Simulation summary

monoclinic ordered In0.25Ga0.25Al0.5Sb0.25As0.75 (Cm) was studied in mBEEF, where its V/N equals 25.7 Å3/atom.